formula & space group & system & functional & remark & result \\
\hline
amorphous SiO$_{2}$ film surface with an areal OH density of 4.1/nm² & - & reaction O-H* + Ru(EtCp)2 → O-Ru(EtCp)* + EtCpH (Ru(EtCp)2 = bis(ethylcyclopentadienyl)ruthenium) at a full inhibitor layer of butanoic acid (bound by nPrCOOH + OH* → C4H7O2* + H2O; 3.4 per nm²), at a gas pressure of 10 Pa, in a 1.45 nm² simulation cell & transition-state theory on r²SCAN+rVV10 & not checked against measurements; a higher saddle may lie on the way; one patch of a glass that a learned potential made; the slab has a lower form; with estimated vibrations & Arrhenius activation energy of the surface reaction starting from the adsorbed state at 250 °C 4.08 eV; log10 of the prefactor of the reaction from the adsorbed state in s⁻¹ at 250 °C 11.1; log10 of the rate constant from the adsorbed state in s⁻¹ at 250 °C -28.2; log10 of the reverse rate constant in s⁻¹ at 250 °C -0.4; log10 of the reactive sticking coefficient at 250 °C -39.3 \\
H-terminated Si(001)-(2×1) except at the reaction site & - & reaction SiH3CH3(g) → SiH3* + CH3* (dissociative adsorption) at the two atoms of one dimer (bare Ge and bare Ge), surface cell area 2.36 nm² & ωB97M-V//r²SCAN+rVV10 with a CCSD(T) cluster correction & not checked against measurements & E$_{ads}$ of the unreacted molecule (negative = bound) -0.50 eV; reaction energy ΔE, separated reactants → product -1.86 eV \\
a-In-Zn-O (cation ratio In:Zn = 1:3) & - & Zn atom (bonded to 4 O; 3.74 Å from the defect) at an O vacancy holding one H (charge -1; as H on metal; the missing O was bonded to 1 In and 3 Zn; nearest metals Zn at 1.5 Å, Zn at 1.8 Å, In at 2.0 Å, Zn at 2.5 Å and Zn at 3.1 Å) & r²SCAN & not checked against measurements; a learned potential made the glass; it may ionize in a larger cell; metals trap two of the electrons, and in HSE06 such forms are almost never as stable as charge +1; without the cell's charged background, about 0.2 eV higher per unit of positive charge; with the core hole its sign may differ & Zn 1s XPS binding energy shift (initial-state approximation) referenced to the mean of all Zn sites in the defect-free film 0.21 eV; Zn 1s binding energy shift without final-state effects, relative to the same atom in the absence of the defect 0.03 eV \\
elemental ruthenium & P6$_{3}$/mmc & freestanding 0.41-nm-thick (11$\bar{2}$0)-oriented thin film, number of atomic layers: 3, T: 300 K, transport axis: [1$\bar{1}$00] & RPBE on rescaled r²SCAN geometries & not checked against measurements; functionals differ widely on its moments & width-normalized ballistic conductance 5.43 G₀/nm; ballistic conductance per unit cross-sectional area 1.03 ×10¹⁵ S/m²; ballistic conductance per unit area normalised by its bulk value 0.742; bulk-normalized conductivity (CRTA, same τ as bulk) 0.361 \\
MoOI$_{2}$* on Mo(321) & - & - & detailed balance with unit sticking on RPBE//rev-vdW-DF2 & the same calculation in rev-vdW-DF2 missed its lab check on binding energies; a bond is so stretched that an adsorbate may be little more than its pieces; some starts fell apart, so it may be short-lived & base-10 logarithm of the desorption rate constant in s⁻¹ at 200 °C -38.7; base-10 logarithm of the desorption rate constant in s⁻¹ at 300 °C -28.7; base-10 logarithm of the desorption rate constant in s⁻¹ at 400 °C -21.7 \\
the gas-phase abstraction SiF4 + CH3 → SiF3 + CH3F & - & - & transition-state theory with Eckart tunneling on ωB97M-V//ωB97X-D3(BJ) & - & log10 of the bimolecular rate constant in cm³/(molecule·s) at 100 °C (high-pressure limit) -50.1; log10 of the bimolecular rate constant in cm³/(molecule·s) at 200 °C (high-pressure limit) -42.1; log10 of the bimolecular rate constant in cm³/(molecule·s) at 300 °C (high-pressure limit) -36.8; log10 of the bimolecular rate constant in cm³/(molecule·s) at 400 °C (high-pressure limit) -33.1 \\
Ir(111) with adsorbed MoF$_{6}$ and no other surface species or termination layer & - & non-dissociative adsorption, θ = 0.98 nm⁻² & r²SCAN+rVV10 & partly dissociated, with a bond stretched by over 18% & length of the shortest adsorbate-to-surface Mo-Ir bond 2.37 Å; length of the shortest adsorbate-to-surface F-Ir bond 2.03 Å; largest-magnitude change in Mo-F bond length on adsorption (signed) 0.345 Å \\
amorphous Ta2O5 with 4.7 OH per nm² & - & reaction O-[C4H12NSi]* + HfCl4 → O-HfCl3* + [C4H12NSi]Cl at a full inhibitor layer of bis(dimethylamino)dimethylsilane (bound by SiMe2(NMe2)2 + H* → SiC4H12N* + C2H7N; 3.1 per nm²), 1.27 nm² cell, gas at 10 Pa & transition-state theory on rev-vdW-DF2//r²SCAN+rVV10 & not checked against measurements; one patch of a glass that a learned potential made; the slab has a lower form; with estimated vibrations & log10 of the rate constant from the adsorbed state in s⁻¹ at 250 °C -6.8 \\
CH$_{2}$F$_{2}$ on an unpassivated Ge(100) wafer surface, p(2×2) with buckled dimers & - & non-dissociative adsorption, θ = 0.78 nm⁻² & r²SCAN+rVV10 & this method missed its lab check & adsorption energy, negative when adsorption is favourable -0.33 eV \\
dititanium nitride & P4$_{2}$/mnm & $\mathrm{C_{i}}$ diffusion, at rest C takes a site of N and pushes that atom out, in the slowest direction, within the (001) plane & r²SCAN+rVV10 + harmonic transition-state theory on rescaled r²SCAN geometries and vibrations & not checked against measurements; the lowest interstitial has a host atom off its site, which may take a high barrier to reach; in the undisturbed crystal it would dissolve less, bind to vacancies much more strongly and perhaps move faster; reaching this path from the most stable site may cost more & log₁₀ D (D in m²/s) at 100 °C -46.9; log₁₀ D (D in m²/s) at 400 °C -29.4; log₁₀ D (D in m²/s) at 800 °C -21.4; diffusion activation energy Q (from the slope of the Arrhenius plot at 400 °C) 2.90 eV; log₁₀[D₀/(m² s⁻¹)] at 400 °C -7.7 \\
polar orthorhombic (Pca21) Hf$_{0.5}$Zr$_{0.5}$O$_{2}$ with Mg on 6.25% of the cation sites and compensating vacancies on 3.12% of the O sites & - & (111) film, +2% biaxial strain, one Hf$_{15}$Zr$_{15}$Mg$_{2}$O$_{62}$ SQS & LDA & not checked against measurements & a-axis lattice parameter 5.211 Å; cell parameter b 5.044 Å; lattice parameter c 5.040 Å \\
amorphous InGaZnO_x (In/Ga/Zn molar ratio 1/2/1) & - & O atom (bonded to 3 Ga and 1 Zn; 3.90 Å from the defect) at interstitial H (charge -1; as a hydroxyl; nearest metals Zn at 2.3 Å, Ga at 2.4 Å, Zn at 2.9 Å, In at 2.9 Å and Ga at 3.0 Å) & LAK on r²SCAN geometries & such values missed their lab check; a learned potential made the glass; metals trap two of the electrons, and in HSE06 such forms are almost never as stable as charge +1; includes a lasting rearrangement of the glass & ¹⁷O C_Q 2.09 MHz \\